At the DFT-r2SCAN level, LiTiAl2 (I4/mmm) shows a total magnetic moment per atom of 0.00 μB per atom.